compound, case, functional, remark, "open-circuit LA velocity along c, v_L^D [km s⁻¹]"
Zr-doped wurtzite ZnO with Zr on 4.17% of cation sites and charge-compensating vacancies on 4.17% of cation sites, "fully relaxed, single Zn44Zr2O48 SQS", r2SCAN, not checked against measurements, 5.58
wurtzite ZnO with Be on 8.33% of the cation sites, "(0001) film at +3% biaxial strain, one quasi-random Zn44Be4O48 cell", PBEsol, not checked against measurements, 6.04
wurtzite Zn0.67Mg0.33O with Ga on 4.17% of the cation sites and compensating vacancies on 2.08% of the cation sites, "stress-free, one quasi-random Zn29Mg16Ga2O48 cell", PBEsol, not checked against measurements, 6.50
Fe-substituted wurtzite GaN (16.7% cation-site substitution), "fully relaxed, single Ga40Fe8N48 SQS", r2SCAN, not checked against measurements; an electronic state is unsure, 7.95
wurtzite Zn0.67Mg0.33O with Se on 4.17% of the anion sites, "stress-free, one quasi-random Zn32Mg16O46Se2 cell", PBEsol, not checked against measurements, 6.49
Cd-substituted wurtzite ZnO (8.33% cation-site substitution), "(0001) thin film under -1% biaxial strain, one quasirandom Zn44Cd4O48 supercell", r2SCAN, not checked against measurements, 6.43
wurtzite Zn0.67Mg0.33O with La on 4.17% of the cation sites and compensating vacancies on 2.08% of the cation sites, "stress-free, one quasi-random Zn29Mg16La2O48 cell", r2SCAN, not checked against measurements, 6.38